First-principles data

HSE06 on r2SCAN+rVV10 geometries predicts that magnesium-doped wurtzite ZnO (66.7% of cation sites) ((0001) film at 0% biaxial strain, one quasi-random Mg32Zn16O48 cell, lowest unconstrained path found for polarization reversal in 48 formula units) (remark: not checked against measurements) has a transition-state energy for polarization switching, relative to the initial polar state of 53.2 meV per formula unit. DFT-r2SCAN predicts that Ru-substituting Mn at the [001] symmetric tilt Σ5 (310) grain boundary in CsCl-type RuAl (substituting for Ru 2.5 Å from the boundary plane, one solute atom per 0.84 nm²) (remark: not checked against measurements) has a segregation energy relative to a substitutional site in bulk RuAl (negative = favorable segregation) of 0.39 eV. transition-state theory on rev-vdW-DF2//r2SCAN+rVV10 predicts that the etch step (*CH2)(*O)2SiF + HCl(g) → (*O)2SiClF + *CH3 (HCl breaking the Si-C back bond; CH2 in place of one of the site's O neighbours) on α-cristobalite SiO2(101) with 4.9 single silanols per nm² (1.63 nm² cell) (remark: r2SCAN+rVV10 missed its lab check on barriers) has a log10 of the gas-surface reaction rate per open site in s⁻¹ at 1 Torr and 25 °C, gas phase as the initial state of -30.0, a log10 of the gas-surface reaction rate per open site in s⁻¹ at 1 Torr and 250 °C, gas phase as the initial state of -16.0, a log10 of the gas-surface reaction rate per open site in s⁻¹ at 1 Torr and 600 °C, gas phase as the initial state of -8.5, a log10 of the kinetic constant in s⁻¹ for the adsorbed molecule passing over the barrier at 25 °C of -27.0, a log10 of the kinetic constant in s⁻¹ for the adsorbed molecule passing over the barrier at 250 °C of -10.2 and a log10 of the kinetic constant in s⁻¹ for the adsorbed molecule passing over the barrier at 600 °C of -1.2. HSE06 (partly with r2SCAN force constants) + T-matrix and Boltzmann transport predicts that F on O's site in monoclinic HfO2 in P21/c (threefold O site, charge +1, no free-carrier scattering, 1e20 defects/cm³) (remark: the same calculation in r2SCAN missed its lab check on dopants that give free carriers; the defect's scattering is probably a little low; the host's anharmonic force constants fit less well than usual) has an avg. phonon-defect relaxation rate 1/τ_def (f = 1.5 THz) of 0.37 ns⁻¹, an avg. phonon-defect relaxation rate 1/τ_def (f = 2 THz) of 1.3 ns⁻¹, an avg. phonon-defect relaxation rate 1/τ_def (f = 3 THz) of 7.7 ns⁻¹, an avg. phonon-defect relaxation rate 1/τ_def (f = 4 THz) of 19 ns⁻¹, an avg. phonon-defect relaxation rate 1/τ_def (f = 6 THz) of 36 ns⁻¹ and an avg. phonon-defect relaxation rate 1/τ_def (f = 8 THz) of 53 ns⁻¹. r2SCAN+rVV10 gives the reaction P=O + H2O → P(OH)-OH of one molecule with one P=O bond in BPSG oxide with atomic ratios B/Si = 3/14 and P/Si = 2/14 (simulation cell Si₂₈B₆P₄O₇₅) (at one 1.45 Å bond picked for a low transition state, with the attacked P bonded to 4 O, and the double bond's O to 1 P) (remark: the glass is a bond-switching model; the highest of 2 saddles; a higher saddle may lie on the way) a theoretical gamma-point energy gap of the simulation cell at the TS geometry of 5.71 eV. HSE06+D3(BJ)//r2SCAN+rVV10 predicts that Ru_4 cluster supported on a WSe₂ monolayer (lowest form found, unreacted with the surface) (remark: the same calculation in r2SCAN+rVV10 missed its lab check; rests on an intact structure that is metastable against reacting with the surface) has a dissociation energy into adsorbed 2-atom and 2-atom clusters of 2.37 eV. ωB97M-V//ωB97X-D3(BJ) predicts that electron-impact ion-pair formation from gas-phase Ir(SiH₃) giving SiH₃⁺ + Ir⁻ (remark: not checked against measurements) has a thermodynamic threshold (T = 0 K) of 9.61 eV. DFT-r2SCAN gives an extra Ca atom in OSG (SiCOH) in which one quarter of the bridges are CH₂ (charge +2, Fermi level at mid-gap, mean over cells' lowest sites) (remark: not checked against measurements; the glass is a bond-switching model) an insertion energy relative to bulk Ca of -0.68 eV and an E_sol vs. isolated Ca atom of -2.79 eV.